tetragonal LaVO₂S (P4/mmm) by PBE => electronic density of states near the Fermi level (within about 0.2 eV) 0.558 states/eV per atom, near-EF spin polarization 54.63 %